First-principles data

compound & symmetry & method & result \\
\hline
InAu$_{2}$Mg$_{7}$ & No. 139 & DFT (r2SCAN) & density of states N(E) averaged over approximately E$_{F}$ ± 0.4 eV 0.365 states/eV per atom \\
SnNb$_{6}$GeC$_{2}$ & No. 38 & MS-B86bl & density of states N(E) averaged over approximately E$_{F}$ ± 0.4 eV 0.486 states/eV per atom; excess enthalpy over a mechanical mixture of Cmcm Nb$_{3}$SnC and Cmcm Nb$_{3}$GeC 9.968 meV per atom \\